| Formula | System | Theory | Remark | Ta 4f core-level shift (CLS) referenced to the same atom in the defect-free cell [eV] |
|---|---|---|---|---|
| amorphous SiO2 capacitor with TaN(001) electrodes and 4.0 excess O atoms per nm² | Ta atom (bonded to 1 O at 2.04 Å and 5 N at 2.07 to 2.31 Å; bonded to the added O; 2.1 Å into the electrode from the electrode's outer plane) at interstitial O (3.3 Å into the electrode from the electrode's outer plane) in a stack | LAK ΔSCF on r²SCAN geometries | atoms' shifts narrowly missed their lab check; one small model of the interface; includes a wider rearrangement of the stack | 0.50 |